At the r2SCAN level, an O atom (bonded to 1 In, 1 Ga and 1 Zn; 3.78 Å from the defect) at interstitial H (charge -1; as a hydroxyl; nearest metals Zn at 2.4 Å, Zn at 2.4 Å, Ga at 3.1 Å, In at 3.4 Å and Ga at 3.4 Å) in amorphous In-Ga-Zn oxide (In:Ga:Zn = 1:1:4) (remark: such values missed their lab check; a learned potential made the glass; metals trap two of the electrons, and in HSE06 such forms are almost never as stable as charge +1) shows a ¹⁷O NMR quadrupolar coupling parameter C_Q of 5.12 MHz and an asymmetry η<sub>Q</sub> of the quadrupole coupling tensor of 0.46. At the LAK on r2SCAN geometries level, an O atom (bonded to 3 In and 1 Zn; 2.97 Å from the defect) at an O vacancy holding one H (charge -1; as H on metal; the missing O was bonded to 1 In, 1 Ga and 1 Zn; nearest metals Ga at 1.4 Å, In at 1.8 Å, Zn at 2.2 Å, In at 3.2 Å and Zn at 3.3 Å) in a-InGaZnO (In:Ga:Zn = 4:2:3) (remark: such values missed their lab check; a learned potential made the glass; it may ionize in a larger cell; metals trap two of the electrons, and in HSE06 such forms are almost never as stable as charge +1) shows a ¹⁷O NMR quadrupolar coupling parameter C_Q of 1.48 MHz. At the HSE06 on r2SCAN geometries level, an O atom (bonded to 1 Ga and 3 Zn; 3.02 Å from the defect) at interstitial H (charge -1; as H on metal; nearest metals Zn at 1.6 Å, Zn at 1.9 Å, In at 2.5 Å, Zn at 2.7 Å and In at 2.8 Å) in melt-quenched amorphous InGaZnO<sub>4</sub> (quench rate 3 K/ps) (remark: such values missed their lab check; a learned potential made the glass; usually not the lowest form at this charge; includes a lasting rearrangement of the glass) shows a ¹⁷O NMR quadrupolar coupling parameter C_Q of -3.17 MHz. At the r2SCAN level, an O atom (bonded to 3 Ga; 3.68 Å from the defect) at an O vacancy holding one H (charge -1; as H on metal; the missing O was bonded to 1 In, 2 Ga and 1 Zn; nearest metals Ga at 1.8 Å, In at 2.0 Å, In at 2.2 Å, Zn at 2.5 Å and In at 3.2 Å) in amorphous In-Ga-Zn oxide (In:Ga:Zn = 1:2:1) (remark: such values missed their lab check; a learned potential made the glass; the structure isn't a minimum in HSE06; metals trap two of the electrons, and in HSE06 such forms are almost never as stable as charge +1) shows a ¹⁷O NMR quadrupolar coupling parameter C_Q of 5.34 MHz and an asymmetry η<sub>Q</sub> of the quadrupole coupling tensor of 0.81. According to LAK on r2SCAN geometries, an O atom (bonded to 3 In; 3.36 Å from the defect) at interstitial H (charge +1; as a hydroxyl; nearest metals In at 2.5 Å, In at 2.7 Å, In at 2.7 Å, In at 2.7 Å and Zn at 2.7 Å) in amorphous In-Ga-Zn oxide (In:Ga:Zn = 2:2:1) (remark: such values missed their lab check; a learned potential made the glass; includes a lasting rearrangement of the glass) has a ¹⁷O NMR quadrupolar coupling parameter C_Q of 2.76 MHz. According to HSE06 on r2SCAN geometries, an O atom (bonded to 3 Ga; 2.95 Å from the defect) at an O vacancy holding two H (charge +2; as one H on metal and a hydroxyl; the missing O was bonded to 3 Ga; nearest metals Ga at 1.8 Å, Ga at 1.8 Å, Ga at 2.6 Å, Ga at 3.1 Å and Ga at 3.5 Å) in amorphous Ga2O3 (remark: such values missed their lab check; a learned potential made the glass) has a ¹⁷O NMR quadrupolar coupling parameter C_Q of 5.15 MHz. At the r2SCAN level, an O atom (bonded to 2 In, 1 Ga and 1 Zn at 2.00 to 2.35 Å) in a-InGaZnO (In:Ga:Zn = 3:2:1) (defect-free, melt-quenched sample 2) (remark: such values missed their lab check; a learned potential made the glass) shows a ¹⁷O NMR quadrupolar coupling parameter C_Q of 3.99 MHz and an asymmetry η<sub>Q</sub> of the quadrupole coupling tensor of 0.35. According to HSE06 on r2SCAN geometries, an O atom (bonded to 3 In; to 3 In and 1 Ga without the defect; 2.55 Å from the defect) at an O vacancy (charge +2; the missing O was bonded to 2 In and 1 Ga; nearest metals In at 2.0 Å, In at 2.2 Å, Ga at 2.3 Å, In at 3.6 Å and Zn at 3.8 Å) in a-InGaZnO (In:Ga:Zn = 10:1:1) (remark: such values missed their lab check; a learned potential made the glass; includes a lasting rearrangement of the glass) has a ¹⁷O NMR quadrupolar coupling parameter C_Q of -4.36 MHz. At the HSE06 on r2SCAN geometries level, an O atom (bonded to 2 In and 2 Zn at 1.95 to 2.20 Å) in a-InGaZnO (In:Ga:Zn = 3:1:2) (defect-free, melt-quenched sample 3) (remark: such values missed their lab check; a learned potential made the glass) shows a ¹⁷O NMR quadrupolar coupling parameter C_Q of -1.32 MHz. According to LAK on r2SCAN geometries, an O atom (bonded to 1 In and 2 Ga at 1.85 to 2.23 Å) in non-crystalline In-Ga oxide of metal composition In:Ga = 1:2 (defect-free, melt-quenched sample 1) (remark: such values missed their lab check; a learned potential made the glass) has a ¹⁷O NMR quadrupolar coupling parameter C_Q of -3.64 MHz. At the LAK on r2SCAN geometries level, an O atom (bonded to 1 Ga and 2 Zn; to 1 Ga and 3 Zn without the defect; 2.38 Å from the defect) at an O vacancy (charge 0; the missing O was bonded to 2 Ga and 2 Zn; nearest metals Ga at 1.4 Å, Ga at 1.6 Å, Zn at 2.1 Å, Zn at 2.5 Å and Zn at 3.3 Å) in a-InGaZnO (In:Ga:Zn = 1:3:6) (remark: such values missed their lab check; a learned potential made the glass) shows a ¹⁷O NMR quadrupolar coupling parameter C_Q of -1.86 MHz. At the r2SCAN level, an O atom (bonded to 2 In and 1 Ga; to 1 In and 2 Ga without the defect; 2.96 Å from the defect) at interstitial H (charge +1; as a hydroxyl; nearest metals Ga at 2.3 Å, Ga at 2.3 Å, Ga at 2.5 Å, Ga at 2.9 Å and In at 3.2 Å) in non-crystalline In-Ga oxide of metal composition In:Ga = 1:1 (remark: such values missed their lab check; a learned potential made the glass) shows a ¹⁷O NMR quadrupolar coupling parameter C_Q of 3.48 MHz and an asymmetry η<sub>Q</sub> of the quadrupole coupling tensor of 0.59. According to r2SCAN, an O atom (bonded to 4 Zn; 3.20 Å from the defect) at interstitial H (charge -1; as H on metal; nearest metals Zn at 1.6 Å, Zn at 1.7 Å, Zn at 2.2 Å, Zn at 2.8 Å and Zn at 3.2 Å) in non-crystalline Ga-Zn oxide of metal composition Ga:Zn = 1:5 (remark: such values missed their lab check; a learned potential made the glass; usually not the lowest form at this charge; includes a lasting rearrangement of the glass) has a ¹⁷O NMR quadrupolar coupling parameter C_Q of 1.46 MHz and an asymmetry η<sub>Q</sub> of the quadrupole coupling tensor of 0.87. According to HSE06 on r2SCAN geometries, an O atom (bonded to 2 Ga and 2 Zn; 2.90 Å from the defect) at an O vacancy (charge 0; the missing O was bonded to 1 Ga and 2 Zn; nearest metals Ga at 1.6 Å, Zn at 1.6 Å, Zn at 2.8 Å, Zn at 3.0 Å and Zn at 3.3 Å) in a-InGaZnO (In:Ga:Zn = 2:1:1) (remark: such values missed their lab check; a learned potential made the glass) has a ¹⁷O NMR quadrupolar coupling parameter C_Q of -2.47 MHz. According to LAK on r2SCAN geometries, an O atom (neighbours Zn at 1.91 Å (which has 4 O), Zn at 1.97 Å (4 O), Zn at 2.07 Å (4 O), In at 2.20 Å (5 O); 2.55 Å from the defect) at interstitial H (charge -1; as H on metal; nearest metals Zn at 1.7 Å, In at 1.8 Å, Zn at 2.5 Å, In at 2.8 Å and Zn at 3.3 Å) in amorphous In-Zn oxide (In:Zn = 1:1) (remark: such values missed their lab check; a learned potential made the glass; usually not the lowest form at this charge) has a ¹⁷O NMR quadrupolar coupling parameter C_Q of -2.50 MHz and an asymmetry η<sub>Q</sub> of the quadrupole coupling tensor of 0.29. According to r2SCAN, an O atom (bonded to 4 In at 2.10 to 2.20 Å) in non-crystalline In-Zn oxide of metal composition In:Zn = 2:1 (defect-free, melt-quenched sample 1) (remark: such values missed their lab check; a learned potential made the glass) has a ¹⁷O NMR quadrupolar coupling parameter C_Q of -2.31 MHz and an asymmetry η<sub>Q</sub> of the quadrupole coupling tensor of 0.68. According to LAK on r2SCAN geometries, an O atom (bonded to 2 In and 2 Zn; 2.72 Å from the defect) at an O vacancy holding one H (charge +1; as H on metal; the missing O was bonded to 2 In and 2 Zn; nearest metals Zn at 1.9 Å, In at 2.1 Å, In at 2.3 Å, Zn at 2.9 Å and Zn at 3.5 Å) in amorphous In-Zn oxide (In:Zn = 1:2) (remark: such values missed their lab check; a learned potential made the glass) has a ¹⁷O NMR quadrupolar coupling parameter C_Q of -1.81 MHz. According to HSE06 on r2SCAN geometries, an O atom (bonded to 2 Ga and 1 Zn; 2.69 Å from the defect) at interstitial H (charge -1; as H on metal; nearest metals Zn at 1.7 Å, Zn at 1.9 Å, Ga at 2.4 Å, Ga at 3.2 Å and Zn at 3.3 Å) in non-crystalline Ga-Zn oxide of metal composition Ga:Zn = 1:1 (remark: such values missed their lab check; a learned potential made the glass; usually not the lowest form at this charge) has a ¹⁷O NMR quadrupolar coupling parameter C_Q of 4.73 MHz. At the r2SCAN with semicore states level, an O atom (bonded to 4 In at 2.08 to 2.54 Å) in amorphous In2O3 (defect-free, quenched sample 2) (remark: such values missed their lab check; a learned potential made the glass) shows a ¹⁷O NMR quadrupolar coupling parameter C_Q of -2.59 MHz. At the r2SCAN level, an O atom (bonded to 2 In and 1 Zn; 2.95 Å from the defect) at an O vacancy (charge 0; the missing O was bonded to 1 In, 1 Ga and 1 Zn; nearest metals Ga at 1.6 Å, Zn at 1.6 Å, In at 2.0 Å, In at 3.5 Å and Ga at 3.6 Å) in a-InGaZnO (In:Ga:Zn = 2:1:2) (remark: such values missed their lab check; a learned potential made the glass) shows a ¹⁷O NMR quadrupolar coupling parameter C_Q of 4.65 MHz and an asymmetry η<sub>Q</sub> of the quadrupole coupling tensor of 0.34. At the HSE06 on r2SCAN geometries level, an O atom (bonded to 1 In and 3 Zn at 1.91 to 2.24 Å) in non-crystalline In-Zn oxide of metal composition In:Zn = 1:3 (defect-free, melt-quenched sample 4) (remark: such values missed their lab check; a learned potential made the glass; the sign means little, as η is near 1) shows a ¹⁷O NMR quadrupolar coupling parameter C_Q of -2.23 MHz. According to r2SCAN, an O atom (bonded to 3 Ga; 3.13 Å from the defect) at an O vacancy holding one H (charge +1; as H on metal; the missing O was bonded to 3 Ga; nearest metals Ga at 1.7 Å, Ga at 1.8 Å, Ga at 2.2 Å, Ga at 3.5 Å and Ga at 3.5 Å) in amorphous Ga-Zn oxide (Ga:Zn = 5:1) (remark: such values missed their lab check; a learned potential made the glass) has a ¹⁷O NMR quadrupolar coupling parameter C_Q of 5.72 MHz and an asymmetry η<sub>Q</sub> of the quadrupole coupling tensor of 0.76. According to HSE06 on r2SCAN geometries, an O atom (bonded to 3 In; 3.14 Å from the defect) at an O vacancy (charge 0; the missing O was bonded to 2 In and 2 Ga; nearest metals Ga at 1.8 Å, In at 1.9 Å, Ga at 2.2 Å, In at 2.7 Å and Ga at 3.3 Å) in non-crystalline In-Ga oxide of metal composition In:Ga = 3:1 (remark: such values missed their lab check; a learned potential made the glass; it may ionize in a larger cell) has a ¹⁷O NMR quadrupolar coupling parameter C_Q of -3.72 MHz. At the HSE06 on r2SCAN geometries level, an O atom (bonded to 3 Ga and 1 Zn; 2.79 Å from the defect) at an O vacancy holding two H (charge 0; as two H on metals; the missing O was bonded to 1 Ga and 3 Zn; nearest metals Ga at 1.8 Å, Zn at 2.0 Å, Zn at 2.2 Å, Zn at 2.2 Å and Ga at 3.0 Å) in amorphous In-Ga-Zn oxide (In:Ga:Zn = 1:3:2) (remark: such values missed their lab check; a learned potential made the glass) shows a ¹⁷O NMR quadrupolar coupling parameter C_Q of -2.28 MHz. According to r2SCAN with semicore states, an O atom (bonded to 4 In at 2.12 to 2.31 Å) in a-InGaZnO (In:Ga:Zn = 3:1:1) (defect-free, melt-quenched sample 3) (remark: such values missed their lab check; a learned potential made the glass) has a ¹⁷O NMR quadrupolar coupling parameter C_Q of 5.70 MHz. At the r2SCAN level, an O atom (neighbours Ga at 1.84 Å (which has 4 O), In at 2.13 Å (5 O), In at 2.23 Å (5 O); 2.42 Å from the defect) at interstitial H (charge -1; as H on metal; nearest metals In at 1.9 Å, In at 2.0 Å, In at 2.4 Å, Ga at 2.7 Å and Ga at 3.2 Å) in non-crystalline In-Ga oxide of metal composition In:Ga = 2:1 (remark: such values missed their lab check; a learned potential made the glass; usually not the lowest form at this charge) shows a ¹⁷O NMR quadrupolar coupling parameter C_Q of 4.89 MHz and an asymmetry η<sub>Q</sub> of the quadrupole coupling tensor of 0.48. According to r2SCAN, an O atom (bonded to 3 In and 1 Zn at 2.03 to 2.24 Å) in a-InGaZnO (In:Ga:Zn = 5:1:6) (defect-free, melt-quenched sample 3) (remark: such values missed their lab check; a learned potential made the glass) has a ¹⁷O NMR quadrupolar coupling parameter C_Q of 0.66 MHz and an asymmetry η<sub>Q</sub> of the quadrupole coupling tensor of 0.75.